Calculated properties

FeO [Fm-3m] (temperature: 300) was studied in PET-OMat, anharmonic (SCPH), on a structure that the potential relaxed and DFT didn't, where its σ^A (300 K, SCPH, MLIP, no zero-point motion) equals 0.45.